Simulation summary

* monoclinic CrHf3N5 (C2/m): r2SCAN maximum on-site magnetic moment 2.36 Bohr magnetons, FM stabilisation energy against the most favourable competing order -75 meV per magnetic atom